DFT results

crystal  space group  system  functional  net magnetization [μ_B/atom]
Ti₂VSi₂  P4/mbm  (100) facet, 6.4 Å thick  vdW-DF2  0.27